Calculations on orthorhombic BaCdGeSe₄ (Ama2) with r2SCAN+rVV10, without spin-orbit coupling, over all directions yield a conduction-band effective mass of 0.48 mₑ.